Calculations on a Zr atom (bonded to 7 O at 2.04 to 2.49 Å; 2.9 Å from the defect's centre; 2.4 Å into the orthorhombic Hf0.5Zr0.5O2 from the electrode's outer plane that the polarization points towards) at a W vacancy (in the electrode's outer plane that the polarization points towards) in a stack of orthorhombic Hf0.5Zr0.5O2 film between (001)-oriented tungsten electrodes, with 6.0 extra oxygen atoms per square nanometer with LAK ΔSCF on r2SCAN geometries (remark: atoms' shifts narrowly missed their lab check; one small model of the interface; the stack has a lower, rebuilt form; includes a wider rearrangement of the stack; atoms move off their sites; a final state screened by an electron from the metal, up to 1 eV under the poorly screened one; the oxide's binding energies are probably too high) yield a difference of the Zr 3d binding energy from that of gaseous ZrF4 (the solid's counted from the Fermi level, and the gas's from the vacuum level) of -8.79 eV.
With r2SCAN on r2SCAN+rVV10 geometries, we obtain for an O atom (in HO2; bonded to H and O, and to Ga of the surface; donating an H bond to N) of reacted H2O2 (split into HO2 (on Ga) and H (on N)) on clean GaN(10-10) (coverage = 1.01/nm2) (remark: other products may be lower; less sure, as electrons probably drifted into a level that the hole pulls down) a Bader charge of O (with the core hole, counting its charge) of -0.53 e and an adsorbate's gain of Bader electrons with the core hole (which overstates the charge transfer) of 0.44.
With G0W0@ωB97X-D3(BJ)//ωB97X-D3(BJ), we obtain for gaseous WF5(NCO) (name: pentafluoro(isocyanato)tungsten) (remark: not checked against measurements) a binding energy of occupied level 7 (counted from the highest, with levels of like energy grouped) of 18.0 eV, a binding energy of occupied level 8 (counted from the highest, with levels of like energy grouped) of 18.2 eV, a binding energy of occupied level 9 (counted from the highest, with levels of like energy grouped) of 18.5 eV, a binding energy of occupied level 10 (counted from the highest, with levels of like energy grouped) of 19.1 eV, a binding energy of occupied level 11 (counted from the highest, with levels of like energy grouped) of 20.2 eV and a binding energy of occupied level 12 (counted from the highest, with levels of like energy grouped) of 29.9 eV.
With DFT-HSE06, we obtain for an yttrium dopant on a germanium site (YGe) in tetragonal germanium oxide (charge +1, spin 1, about C2v symmetry, nucleus: Y with 8 O at 2.04 to 2.85 Å, part of the defect, 2.32 Å from the atom with the most spin) (remark: the isotropic part lacks core polarization) a principal ⁸⁹Y hyperfine value (smallest in size) of 4.20 MHz, a principal ⁸⁹Y hyperfine value (middle in size) of 4.35 MHz and a principal ⁸⁹Y hyperfine value (largest in size) of 4.39 MHz.